{"compound": "CH2CHCCH* dissociation to CH2CHCC* + H* at the (111) surface of copper", "method": "r2SCAN+rVV10//rev-vdW-DF2", "remark": "the same calculation in rev-vdW-DF2 missed its lab check", "barrier height from the adsorbed reactant to the transition state [eV]": 1.62, "apparent activation energy relative to the gas-phase reactant [eV]": -0.27}
{"compound": "Al(CH3)2Cl* dissociation to Al(CH3)Cl* and CH3* on the Al-terminated θ-CuAl2(001) surface at an acac precoverage of 2.2 nm⁻²", "system": "1.83 nm² cell, acac: acetylacetonate", "method": "r2SCAN+rVV10//rev-vdW-DF2", "remark": "the same calculation in rev-vdW-DF2 missed its lab check on clean surfaces' barriers; the layer has a lower arrangement that the search missed; the surface itself rearranges; any barrier to entering the layer is left out", "apparent activation energy relative to the gas-phase reactant [eV]": -0.80}